{"formula": "barium iridium boride BaIrB", "sg": "Cmce", "xc": "r2SCAN meta-GGA", "interband contribution to ε2 at 0.5 eV": 47, "interband contribution to ε2 at 0.75 eV": 18, "interband contribution to ε2 at 1 eV": 23, "interband contribution to ε2 at 1.25 eV": 19, "interband contribution to ε2 at 1.5 eV": 16, "interband contribution to ε2 at 2 eV": 13}
{"formula": "intermetallic MnGa", "sg": "I4_1/amd", "xc": "r2SCAN meta-GGA", "interband contribution to ε2 at 3 eV": 11, "interband contribution to ε2 at 5 eV": 14}